Simulation summary

[DFT-r2SCAN] tristrontium tungstate (P21/c, no. 14): mass per unit volume = 6.11 g/cm3, ΔE vs. competing phases = 6 meV/atom, E_coh = 6.03 eV atom⁻¹
[DFT-r2SCAN] Pa3Mo intermetallic (Fm-3m, no. 225): mass per unit volume = 14.83 g/cm3, ΔE vs. competing phases = 283 meV/atom, E_coh = 5.91 eV atom⁻¹, total DOS at the Fermi energy = 2.83 per eV per atom